| Compound | Space group | Functional | Remark | Result |
|---|---|---|---|---|
| TlCo2O4 | P21/m, monoclinic | r2SCAN | the magnetic order is undecided | magnetization M 0.00 μ_B/atom |
| NiP | Cmc21, orthorhombic | r2SCAN | - | formation energy -0.44 eV per atom |